{"formula": "CH2N* → CH2* + N* step on the (101) face of Al/Cu-terminated θ-CuAl2", "xc": "r2SCAN+rVV10//rev-vdW-DF2", "remark": "the same calculation in rev-vdW-DF2 missed its lab check", "barrier height from the adsorbed reactant to the transition state [eV]": 1.38}
{"formula": "aqueous reaction SiF3-NHSiH3 + F⁻ (Si–N cleavage, SiN_x cluster model)", "case": "plus 6 explicit H2O, etchant conc. 1 M, proceeding associatively", "xc": "LC-ωPBE-D3(BJ)/SMD//B3LYP-D4", "remark": "this method missed its lab check; another path, with a much lower barrier, may be taken instead; ωB97M-V's Si-N barriers are far below those from measured etch rates", "Δ‡G at 25 °C (greatest increase from the reactants or any preceding local minimum) [kJ mol⁻¹]": 28.7, "log10(k_Eyring/s⁻¹) per bond at 25 °C with 1 mol/L etchant": 7.8}
{"formula": "N dangling bond backed by two Si in which O replaces the N, close to the interface of Si3N4 and the polar faces of Al0.25Ga0.75N", "case": "amorphous Si3N4 on Al0.25Ga0.75N(000-1) (N face), interface no. 2, 1.8 Å from the interface into the Si3N4", "xc": "TASK", "remark": "one site in one model; one charge is only metastable; a nearby site is lower; a lower state of another sort isn't counted; the same calculation in HSE06 missed its lab check", "thermodynamic charge-state transition energy (0/-1) from the valence band top of Al0.25Ga0.75N [eV]": 5.03}
{"formula": "single-layer MoS2 nanosheet", "case": "one impact of a neutral 5 eV F atom, incident along the normal, aimed at a point 0.1 Å from the highest Mo atom, on a line that passes 1.77 Å from S at the top and 1.80 Å from S at the top, slab at 0 K", "xc": "r2SCAN molecular dynamics", "remark": "one trajectory, not a mean", "max. F depth relative to the highest host atom (positive below, negative above) [Å]": -0.28, "projectile–Mo distance of closest approach [Å]": 1.91, "projectile–S distance of closest approach [Å]": 1.41, "highest recoil energy among the slab's sulfur atoms [eV]": 2.15, "highest recoil energy among the slab's molybdenum atoms [eV]": 0.36}
{"formula": "amorphous In-Ga-Zn oxide (In:Ga:Zn = 10:1:1)", "case": "O atom (bonded to 3 In; 3.91 Å from the defect) at an O vacancy holding one H (charge -1; as H on metal; the missing O was bonded to 3 In and 1 Ga; nearest metals In at 1.8 Å, Ga at 1.9 Å, In at 2.4 Å, In at 2.8 Å and In at 3.4 Å)", "xc": "DFT (r2SCAN)", "remark": "not checked against measurements; a learned potential made the glass; it may ionize in a larger cell; metals trap two of the electrons, and in HSE06 such forms are almost never as stable as charge +1; without the cell's charged background, about 0.2 eV higher per unit of positive charge; with the core hole its sign may differ", "ΔE_B(O 1s, initial state) with respect to the pristine-film O average [eV]": -0.51, "initial-state contribution to the O 1s binding energy shift, referenced to the same atom with no defect present [eV]": 0.06}
{"formula": "hydroxylated α-cristobalite SiO2(101) (single silanols, 4.9 OH/nm²)", "case": "reaction O-SiH(NMe2)(OH)* + H2O → O-SiH(OH)2* + HNMe2 (co-reactant's ligand exchange; following O-H* + SiH(NMe2)3 → O-SiH(NMe2)2* + HNMe2 and then O-SiH(NMe2)2* + H2O → O-SiH(NMe2)(OH)* + HNMe2; the grafted Si is bonded to one O of the surface), lateral cell size 1.63 nm²", "xc": "rev-vdW-DF2//r2SCAN+rVV10", "remark": "r2SCAN+rVV10 missed its lab check on barriers; a higher saddle may lie on the way; the by-product is still bonded", "reverse barrier from the adsorbed products [eV]": 0.16}
{"formula": "short-circuited W(110)/HfO2(001)/W(110) capacitor with a polar Pca2_1 film", "case": "8 cation planes thick, bcc W strained to fit the film, abrupt single-domain model, polarization counted from cubic fluorite, with 1 O added for each outermost cation at its top interface, polarized away from the top interface, planes counted from the interface that the polarization points away from", "xc": "r2SCAN+rVV10", "remark": "not checked against measurements", "layer-resolved out-of-plane cation–anion polar shift (cation layer 7) [Å]": 0.30}
{"formula": "adsorbed SiH4 → adsorbed SiH3 + adsorbed H on Co/Si-terminated CoSi(100) bearing 2.6 acac ligands per nm²", "case": "1.56 nm² cell, acac: acetylacetonate", "xc": "harmonic transition-state theory on r2SCAN+rVV10//rev-vdW-DF2", "remark": "the same calculation in rev-vdW-DF2 missed its lab check on clean surfaces' barriers; the barrier may be too high, as the path starts above the reactants' lowest state; the slab's lower magnetic state isn't used", "log10 of the forward rate coefficient in s⁻¹ at 200 °C": 9.0, "log10 of the forward rate coefficient in s⁻¹ at 300 °C": 9.8, "log10 of the forward rate coefficient in s⁻¹ at 400 °C": 10.3, "log10 of the reverse reaction rate per site in s⁻¹ at unit coverages and 300 °C": 11.8}